Simulation summary

aluminum orthoarsenate (AlAsO₄) (R32) was studied in hybrid DFT (HSE06), where its calculated Eg^dir equals 5.29 eV. TlBiO2Cl2 (Pmma) was studied in optB86b-vdW, where its atomic volume equals 18 Å3/atom. Within DFT (r2SCAN), RhSn₂ (Cmce) is found to have a mass density of 9.19 g cm⁻³, an energy relative to competing phases of -34 meV per atom, a cohesive energy of the solid of 4.39 eV atom⁻¹ and a DOS(EF) of 0.29 per eV per atom. In the lab, RhSn2 (CoGe2 type) shows a density of 9.39 g/cm³ (low-temperature form). AsGeInO₆ (P312) was studied in r2SCAN+rVV10, where its ΔHf equals -1.8 eV atom⁻¹.